Simulation summary

alpha-Al2O3 (R-3c), Sr_Al, off-site Sr, q = -1, direction-averaged, carrier scattering not included by r²SCAN + T-matrix and Boltzmann transport (remark: this method missed its lab check on dopants that give free carriers; the defect's scattering is probably a little low) -> κL at 300 K with 1 × 10¹⁷ defects/cm³ 39.5 W/(m·K), phonon heat conductivity for 1 × 10¹⁸ defects per cubic centimetre at 300 K 39.2 W/(m·K), phonon thermal conductivity at 300 K and a defect density of 1 × 10¹⁹ cm⁻³ 37.2 W/(m·K), phononic thermal conductivity at 300 K with 1 × 10²⁰ defects per cubic centimeter 27.8 W/(m·K), lattice part of the thermal conductivity at 300 K with 1 × 10²¹ defects per cm³ 13.5 W/(m·K)
breaking of the Ge-Si bond in a cluster model of SiGe, Ge(GeH3)(SiH3)(OH)-SiH3, on reaction with F⁻ in the aqueous phase, 3 additional explicit water molecules, 1 M etchant, direct pathway without adduct formation by ωB97M-V/SMD//B3LYP-D4 (remark: this method missed its lab check; rough, as its top isn't a saddle; ωB97M-V's barriers for Ge and SiGe are far above those from measured etch rates) -> Δ‡G at 25 °C (greatest increase from the reactants or any preceding local minimum) 140.4 kJ/mol, log10(k_Eyring/s⁻¹) per bond at 25 °C with 1 mol/L etchant -11.8, log10 of the bimolecular Eyring rate constant per bond (L mol⁻¹ s⁻¹, 25 °C, dilute limit) -11.8
wurtzite Al0.83Sc0.17N with 2.08% Gd on the cation sublattice, σ = 0, single SQS configuration, Al39Sc8GdN48 by r²SCAN+rVV10 -> ECN of Al 4.0, average bond distance of Al to its bonded neighbors 1.902 Å, ECN of Gd 4.0, average bond distance of Gd to its bonded neighbors 2.196 Å, ECN of Sc 4.0, average bond distance of Sc to its bonded neighbors 2.063 Å
gaseous BrO2⁺, singlet, cation of: bromine dioxide by ωB97X-D3(BJ) -> ω_1 (harmonic, 3 modes in ascending order) 350 cm^-1, ω_2 (harmonic, 3 modes in ascending order) 742 cm^-1, ω_3 (harmonic, 3 modes in ascending order) 930 cm^-1
thermal ALD of Ru on Ru(10-15) from Ru(acac)3, then SiH4, doses: 10 Pa for 2 s then 100 Pa for 10 s, with 5 s purges, acac: acetylacetonate by a mean-field microkinetic model on r²SCAN+rVV10//rev-vdW-DF2 (worse than guessing on published processes) (remark: this model missed its lab check; every site acts as a step edge in the model; the precursor already loosens a ligand as it lands; the model has no sink for the precursor's carbon, so any that stays limits growth; saturation is unsure, as dense layers rebuild the surface; no growth of Ru, with solid SiO2 favoured; that may be false, as this functional puts deposition too far uphill) -> net Ru GPC at 100 °C 0.00 atoms/nm²
one Fe atom on free-standing monolayer InSe with one Se vacancy in the upper face by r²SCAN+rVV10 (remark: not checked against measurements; leaving the opening costs more) -> activation energy for passing through the sheet from above, starting from the landing site 0.97 eV, permeation barrier through the sheet from the lower side, relative to the adsorption site where the atom lands 0.58 eV, energy barrier for passing through the monolayer from its lowest-energy site 2.02 eV
V_O+NH near the interface of amorphous Al2O3 on amorphous InGaZnO4, in the amorphous InGaZnO4, 1.5 Å away from interface 1 by HISS (remark: one site in one model; a nearby site is lower; a lower state of another sort isn't counted; a lower structure may be missing; the passivant doesn't stay bonded at the defect; includes a wider rearrangement of the stack; not checked against measurements) -> E_bind(NH) (relative to the isolated radical, Fermi energy at the VBM of amorphous InGaZnO4, positive if exothermic) 6.88 eV
a-HfO2 (6.7 OH/nm²), reaction O-H* + Ru(EtCp)2 → O-Ru(EtCp)* + EtCpH (Ru(EtCp)2 = bis(ethylcyclopentadienyl)ruthenium) at a full inhibitor layer of 3-hexyne (bound by hexyne + H* → C6H11*; 2.5 per nm²), less one molecule per cell,, 1.19 nm² of surface per supercell by rev-vdW-DF2//r²SCAN+rVV10 (remark: not checked against measurements; from a constrained structure, not a true saddle; one patch of a glass that a learned potential made) -> TS energy relative to separated reactants 1.51 eV, ΔE‡ shift of the TS level by the inhibitor (inhibited − uninhibited, best site on each) 0.69 eV
the reaction Co(iPr-amd)2* + H* → Co(iPr-amd)* + HiPr-amd* on Co(0001), HiPr-amd: N,N'-diisopropylacetamidine, iPr-amd: N,N'-diisopropylacetamidinate by harmonic transition-state theory on optB88-vdW//rev-vdW-DF2 (remark: the same calculation in rev-vdW-DF2 missed its lab check on barriers; the saddle is only one stage's, and another may be higher; the barrier may be far too high, as the path may not begin at the reactant's lowest pose; DFT didn't follow the whole path) -> 200 °C forward rate constant per site at unit coverages, log10(k/s⁻¹) -14.2, 300 °C forward rate constant per site at unit coverages, log10(k/s⁻¹) -9.8, 400 °C forward rate constant per site at unit coverages, log10(k/s⁻¹) -6.7, log10(k_rev/s⁻¹) at 300 °C, per site at unit coverages -8.6
CH3I_ads → CH3_ads + I_ads on silicon-terminated Mo3Si(110) by harmonic transition-state theory on optB88-vdW//rev-vdW-DF2 (remark: the same calculation in rev-vdW-DF2 missed its lab check on barriers) -> base-10 logarithm of the forward reaction rate constant in s⁻¹ at 200 °C 5.3, base-10 logarithm of the forward reaction rate constant in s⁻¹ at 300 °C 6.6, base-10 logarithm of the forward reaction rate constant in s⁻¹ at 400 °C 7.5, log10(k_rev/s⁻¹) at 300 °C, per site at unit coverages -4.2, log₁₀ of the surface reaction probability per collision from the gas phase at 300 °C -2.3
substitutional I impurity at a lattice site 2.1 Å beneath the (111) surface of Cu by r²SCAN+rVV10 on rescaled rev-vdW-DF2 geometries (remark: the same calculation in rev-vdW-DF2 missed its lab check on pure metals; metastable, as a structure with a displaced host atom lies over 1 eV lower) -> incorporation energy of I in place of Cu (I supplied by gaseous HI minus ½ H2, displaced atom going to crystalline Cu) 2.75 eV, segregation energy ΔE_seg referenced to a like site 4.1 Å beneath the surface (negative values favour this site) -0.14 eV
polar o-Hf0.5Zr0.5O2 with 3.12% of the cations replaced by Ti, 0 GPa, Zr16Hf15TiO64 quasirandom supercell, single configuration, single domain, 1-axis on the long axis, 3-axis on the polarization vector as defined from cubic fluorite by HSE06 (remark: not checked against measurements) -> elastic stiffness C11 330 GPa, elastic stiffness C22 402 GPa, elastic stiffness C33 396 GPa, elastic stiffness C23 123 GPa, elastic stiffness C13 86 GPa, elastic stiffness C12 120 GPa
CHCC_ads → CCC_ads + H_ads on silicon-terminated TaSi2(10-12) by rev-vdW-DF2 (remark: the surface itself rearranges) -> transition-state C–H bond length for the bond being broken 1.70 Å, imaginary frequency of the transition state (magnitude, rigid slab) 1023 cm^-1, net QTAIM charge on the adsorbate in the transition state -2.94 e, ΔE_ZPE‡ for the forward reaction -0.17 eV
zircon-type HfO4Si, Ti_Si, Δμi = 0 for all elements, relative to the elemental phases by HSE06 (remark: a hybrid suits this metal reservoir poorly; not checked against measurements) -> formation energy with the Fermi level at midgap 0.12 eV, favoured charge state with the Fermi energy at the middle of the band gap 0.00 e, energy of formation for net charge +2 with the electron chemical potential at the VBM -0.11 eV, energy of formation for net charge 0 with the electron chemical potential at the VBM 0.12 eV, energy of formation for net charge -1 with the electron chemical potential at the VBM 5.71 eV, energy of formation for net charge -2 with the electron chemical potential at the VBM 12.78 eV
one Zn atom on free-standing pristine monolayer h-BN by RPBE on r²SCAN+rVV10 geometries (remark: the same calculation in r2SCAN+rVV10 missed its lab check) -> adsorption energy at the most stable site, relative to the isolated atom (positive = bound) -0.10 eV, transition-state energy relative to the isolated atom, for passage through the sheet 8.18 eV
gaseous Ag(N2), name: (dinitrogen)silver by ωB97M-V//ωB97X-D3(BJ) (remark: not checked against measurements) -> first vertical ionization energy 7.15 eV, adiabatic ionisation potential (AIP) 6.70 eV, vertical EA 1.06 eV, adiabatic electron affinity (EA_a) 1.12 eV, anion VDE 1.12 eV
hydroxylated m-ZrO2(-111) with 4.5 bridging OH/nm², MoCl5 adsorbed on a full inhibitor layer of bis(dimethylamino)dimethylsilane (bound by SiMe2(NMe2)2 + H* → SiC4H12N* + C2H7N; 2.3 per nm²), less one molecule per cell,, 1.33 nm² of surface per supercell by ωB97M-V//r²SCAN+rVV10 (remark: not checked against measurements; includes a rearrangement of the surface) -> molecular ΔE_ads (negative for binding) -3.94 eV
V_O near the a-SiO2/a-InGaZnO4 interface, model 2, at a depth of 4.4 Å in amorphous InGaZnO4 from interface 2, with 1 Ga, 1 In and 1 Zn nearest neighbors, EF = E_VBM of a-InGaZnO4, relative to molecular O2 by HSE06 (remark: one site in one model; not checked against measurements) -> formation energy, charge state 0 3.41 eV
a-Si3N4 with 4.3 NH2/nm² and 4.3 NH/nm², reaction N-H* + HfCp(NMe2)3 → N-Hf(C5H5)(NMe2)2* + HNMe2 (HfCp(NMe2)3 = (cyclopentadienyl)tris(dimethylamido)hafnium) at a full inhibitor layer of butyltrihydroxysilane (bound by Si(nBu)(OH)3 + NH2* → SiC4H11O3* + NH3; 3.4 per nm²), cell footprint 1.16 nm², gas pressure set to 10 Pa by transition-state theory on rev-vdW-DF2//r²SCAN+rVV10 (remark: not checked against measurements; from a constrained structure, not a true saddle; its edge-sharing tetrahedra may be unusually reactive; one patch of a glass that a learned potential made; the final products' energy is unknown; the slab has a lower form; with estimated vibrations) -> log10(net TOF / s⁻¹) at 150 °C, without competing reactions -82.5, log10(net TOF / s⁻¹) at 250 °C, without competing reactions -67.5, log10(net TOF / s⁻¹) at 350 °C, without competing reactions -57.4
Si(110) with adsorbed H covering the rest of the surface, band of the symmetric stretch of H bonded to two Si (one mode per cell) at the reacting site after the step Si2H5* → SiH* + SiH4(g) (at two bonded surface atoms (Si-Si2H5 and Si-H)), computational cell 1.3 nm² in area by PBEsol (remark: not checked against measurements; the product may have lower forms) -> infrared intensity per cell for polarization perpendicular to the surface 0.5 km/mol
a-InGaZnO4 model prepared by cooling at 3 K/ps, Ga atom (bonded to 4 O; 2.35 Å from the defect) at an O vacancy holding two H (charge +2; as one H on metal and a hydroxyl; the missing O was bonded to 3 Ga; nearest metals Ga at 1.6 Å, Ga at 2.1 Å, Ga at 2.7 Å, Ga at 2.9 Å and In at 3.4 Å) by r²SCAN (remark: not checked against measurements; a learned potential made the glass; includes a lasting rearrangement of the glass; without the cell's charged background, about 0.2 eV higher per unit of positive charge; with the core hole its sign may differ) -> initial-state gallium 1s core-electron binding energy minus its mean value in the film without defects 0.03 eV, initial-state contribution to the Ga 1s binding energy shift, referenced to the same atom with no defect present -0.03 eV
Ta2C (P-3m1), H trapped at a vacancy of Ta by RPBE on rescaled r²SCAN geometries (remark: not checked against measurements) -> log₁₀ cv for 50% H trapping at 100 °C (cv in vacancies per host atom) -11.1, log₁₀ cv for 50% H trapping at 400 °C (cv in vacancies per host atom) -6.1, log₁₀ cv for 50% H trapping at 800 °C (cv in vacancies per host atom) -3.8
first transition state in the aqueous cleavage of the Si-N bond of Si(NHSiH3)3-NH2 (a cluster model of silicon nitride) by water (helped by NH4⁺), 3 further explicit waters, etchant at 1 mol/L, associative path; at this point: Si-O forms and H transfer by ωB97M-V/SMD//B3LYP-D4 (remark: the vibrations don't confirm a saddle) -> WBI(Si–N_leaving) 0.54, q_IAO(central Si) 1.74 e, charge of the departing N atom in the intrinsic atomic orbital basis -0.78 e, Si-O WBO (bond being formed) 0.11
perovskite BaTiO3 with 2 Sn for Ti in 8 formula units, one quasi-random cell, stress-free, space group Cm, pseudocubic axes a ≤ b ≤ c by r²SCAN+rVV10 (remark: this method missed its lab check; the cell is polar, so this may be a frozen ferroelectric's response) -> soft-mode wavenumber along a 225 cm^-1, frequency of the b-polarised soft phonon 225 cm^-1, soft-mode frequency (E ∥ c) 176 cm^-1, soft-mode share of the a-axis lattice permittivity 0.37, fractional soft-mode contribution to ε_ion along b 0.37, fractional soft-mode contribution to ε_ion along c 0.18
unimolecular gas-phase decomposition of MnCl(CO)4 to MnCl(CO)3 + CO by ωB97M-V//ωB97X-D3(BJ) (remark: not checked against measurements) -> bond dissociation energy D_0 0.87 eV
Ga dangling bond back-bonded to three As atoms near the Al2O3/In0.5Ga0.5As(110) interface, 1.1 Å into the In0.5Ga0.5As from interface 1, the upper (110) face of In0.5Ga0.5As against Al2O3, Fermi level at the VBM of In0.5Ga0.5As, against H2 molecules by HSE06 (remark: one site in one model; not checked against measurements) -> formation energy starting from the H-saturated site, charge state q = +1 -0.36 eV, formation energy starting from the H-saturated site, charge state q = 0 0.66 eV
wurtzite GaN with 16.7% Lu on the cation sublattice, (0001) film, in-plane biaxial strain 0%, a single quasi-random Ga40Lu8N48 configuration by PBEsol (remark: not checked against measurements) -> longitudinal bulk acoustic wave velocity along the c axis, open circuit 6.50 km s⁻¹
amorphous gallium zinc oxide with an atomic Ga:Zn ratio of 5:1, O atom (bonded to 3 Ga; 3.31 Å from the defect) at an O vacancy (charge +2; the missing O was bonded to 2 Ga and 2 Zn; nearest metals Ga at 2.2 Å, Ga at 2.4 Å, Zn at 2.5 Å, Zn at 2.7 Å and Ga at 3.0 Å) by LAK on r²SCAN geometries (remark: such values missed their lab check; a learned potential made the glass; includes a lasting rearrangement of the glass) -> oxygen-17 quadrupolar coupling C_Q 5.44 MHz
amorphous Ta2O5 with 4.7 OH per nm², reaction O-H* + MoCl5 → O-MoCl4* + HCl at a full inhibitor layer of aniline (bound by aniline + OH* → C6H6N* + H2O; 3.9 per nm²), less one molecule per cell,, 1.27 nm² cell, gas at 10 Pa by transition-state theory on r²SCAN+rVV10 (remark: not checked against measurements; one patch of a glass that a learned potential made; the adsorbed precursor is ionized, so this holds only at about one per cell; the slab has a lower form; with estimated vibrations) -> log10(net TOF / s⁻¹) at 250 °C, without competing reactions 2.7, log10(net TOF / s⁻¹) at 400 °C, without competing reactions 2.0, log10(net TOF / s⁻¹) at 550 °C, without competing reactions 1.6
clean NiSi(010) slab (Miller indices referred to the Pnma cell with b shortest), S atom (in F3S; bonded to 3 F, and to Ni of the surface) of reacted SF6 (split into F3S (on Ni) and 3 × F (on Si)), at a coverage of 0.89/nm² by RPBE ΔSCF on r²SCAN+rVV10 geometries (remark: its lab check passed, but had no case like this; the thin slab distorts; the surface is metastable, as it has a lower form; other products may be lower) -> EB(S 2p3/2) (EF = 0, calibrated to one experimental line) 167.33 eV
Cu substituting for Ni at the Σ3 (111)[1-10] symmetric tilt grain boundary in NiAl with the CsCl structure, 0.57 nm² per solute atom by r²SCAN (remark: not checked against measurements) -> solute binding energy at the most stable site relative to a substitutional site in bulk NiAl, negative if bound -0.21 eV
oxidation of the Ge–Ge bond in the Ge model cluster GeHF2-GeH3 by aqueous H2O2, reactants plus 3 explicit H2O, etchant conc. 1 M, multistep oxidative route by ωB97M-V/SMD//B3LYP-D4 (remark: this method missed its lab check) -> ΔG(separated reactants → reactant complex) at 25 °C 23.4 kJ/mol, Gibbs activation energy ΔG‡ of TS1 measured from the separate reactants (2 H transfers with formation of the Ge-O bond, 25 °C) 62.8 kJ/mol, Gibbs free energy of the intermediate (adduct) relative to the separated reactants at 25 °C 50.4 kJ/mol, ΔG(25 °C) for separated reactants → TS2 (Ge–Ge and O–O cleavage with Ge–O formation and H transfer) 117.9 kJ/mol, relative Gibbs energy of the post-reaction complex (25 °C, separated reactants as zero) -355.0 kJ/mol